First-principles data

Task: estimate the DFT-PBEsol result for Pt8Ni (I4/mmm).
Answer: lowest ω$_{opt}$(Γ) (< 0 if imaginary) 96.26 1/cm

Q: What does DFT-r2SCAN give for NaRb2Ag3BiSb (R3m)?
A: The formation energy is -0.28 eV per atom.

Task: estimate the DFT-PBEsol result for rhombohedral Ba$_4$BiO$_6$ (#167) ((10$\bar{1}$0) in-plane biaxial strain of +1.2%).
Answer: density of electronic states g(E) within roughly 0.4 eV on either side of the Fermi level 0.235 states/eV per atom, E$_{strained}$ − E$_{unstrained}$ 2.258 meV/atom and avg. in-plane stress (+ = tension) 1.575 GPa

Task: estimate the DFT-HSE06 result for rhombohedral Y$_2$IrPd$_3$ (#166) (at a pressure of 4 GPa).
Answer: density of electronic states g(E) within roughly 0.2 eV on either side of the Fermi level 0.600 states/eV per atom